DFT results

Task: estimate the PET-OMat-S+D3(BJ) (machine-learned potential) result for the (11-20) surface plane of rhombohedral indium gallium aluminum phosphide (InGa2Al2P5) (R3m) (7.8 Å thick).
Answer: surface energy γ 0.98 J/m²

Q: What does PET-OMat-S (machine-learned potential) give for the (11-20) surface plane of rhombohedral gold indium telluride (AuInTe2) (R3m) (9.1 Å thick)?
A: The surface energy γ is 0.11 J/m².

Q: What does DFT-PBE give for the (11-20) surface of CoCu (P-6m2) (7.5 Å film)?
A: The surface energy γ is 1.92 J/m².

Q: What does DFT (LDA) give for the (110) surface plane of rock-salt barium monosulfide (20.2 Å thick) (remark: doubtful: it includes the strain energy of another functional's geometry)?
A: The surface energy γ is 0.80 J/m².

Q: What does DFT-r2SCAN give for the (110) surface of HfZrC2 (P4/mmm) (9.3 Å film) (remark: doubtful: it includes the strain energy of another functional's geometry)?
A: The surface energy γ is 1.79 J/m².

Q: What does DFT-PBE give for the (010) surface plane of monoclinic hafnium titanium silicide (HfTiSi2) (P2_1/m) (7.4 Å thick) (remark: doubtful: it includes the strain energy of another functional's geometry)?
A: The surface energy γ is 1.89 J/m².

Q: What does DFT-PBEsol give for the (001) surface plane of tetragonal intermetallic InGaBi2 (P-4m2) (4.8 Å thick)?
A: The surface energy γ is 0.32 J/m².

Task: estimate the MEAM (force field) result for the (100) surface plane of monoclinic intermetallic FeCo4 (C2/m) (10.7 Å thick).
Answer: surface energy γ 2.15 J/m²

Q: What does DFT-r2SCAN give for the (11-20) surface of HgZnSe2 (R3m) (10.4 Å film)?
A: The surface energy γ is 0.24 J/m².

Q: What does DFT-PBE give for the (010) surface plane of monoclinic nickel telluride (Ni3Te2) (P2_1/m) (5.7 Å thick)?
A: The surface energy γ is 0.70 J/m².

Task: estimate the DFT-r2SCAN result for the (010) surface plane of orthorhombic Pd2SiGe (Pmc2_1) (12.3 Å thick).
Answer: surface energy γ 1.62 J/m²

Q: What does WC give for the (11-20) surface plane of rhombohedral Zn5SeTe4 (R3m) (6.4 Å thick) (remark: doubtful: it includes the strain energy of another functional's geometry)?
A: The surface energy γ is 0.38 J/m².

Q: What does optB88-vdW give for the (100) surface plane of orthorhombic intermetallic RhCo (Pmmn) (6.5 Å thick) (remark: doubtful: it includes the strain energy of another functional's geometry)?
A: The surface energy γ is 2.75 J/m².

Task: estimate the DFT-PBEsol result for the (100) surface plane of monoclinic CaBa2B2O6 (C2/m) (8.4 Å thick).
Answer: surface energy γ 0.86 J/m²

Q: What does rigid-ion Morse (force field) give for the (001) surface of SnGeO4 (P-421m) (12.2 Å film)?
A: The surface energy γ is 2.82 J/m².

Task: estimate the DFT-PBE result for the (010) surface plane of orthorhombic intermetallic MoPt2 (Immm) (7.9 Å thick) (remark: doubtful: it includes the strain energy of another functional's geometry).
Answer: surface energy γ 2.78 J/m²

Q: What does DFT-PBEsol give for the (11-20) surface of SrCaO2 (P-6m2) (3.4 Å film)?
A: The surface energy γ is 0.72 J/m².

Q: What does PW91 give for the (001) surface plane of orthorhombic caesium triiodide (Pnma) (5.2 Å thick) (remark: doubtful: it includes the strain energy of another functional's geometry)?
A: The surface energy γ is 0.06 J/m².

Q: What does DFT-PBE give for the (010) surface plane of příbramite (copper antimony diselenide) (Pnma) (10.1 Å thick)?
A: The surface energy γ is 0.21 J/m².

Q: What does DFT (LDA) give for the (11-20) surface plane of trigonal magnesium zinc oxide (MgZnO2) (P3m1) (9.8 Å thick) (remark: doubtful: it includes the strain energy of another functional's geometry)?
A: The surface energy γ is 1.43 J/m².

Task: estimate the DFT-PBEsol result for the (100) surface plane of m-zirconium(IV) oxide (10.1 Å thick).
Answer: surface energy γ 1.60 J/m²
In the lab, ZrO2 (monoclinic, P21/c) shows a mean surface energy of 2.9 J/m² (surface enthalpy, hydrated surface, averaged over facets, calorimetry on nanoparticles).

Q: What does DFT-PBE give for the (010) surface of Ga3AlP2As2 (Cm) (9.8 Å film) (remark: doubtful: it includes the strain energy of another functional's geometry)?
A: The surface energy γ is 0.67 J/m².

Q: What does DFT-PBEsol give for the (100) surface plane of orthorhombic manganese vanadium oxide (MnVO4) (Cmmm) (12.6 Å thick)?
A: The surface energy γ is 0.76 J/m².

Q: What does DFT-PBEsol give for the (11-20) surface plane of hexagonal lithium zinc antimonide (P6_3mc) (4.3 Å thick) (remark: doubtful: it includes the strain energy of another functional's geometry)?
A: The surface energy γ is 0.60 J/m².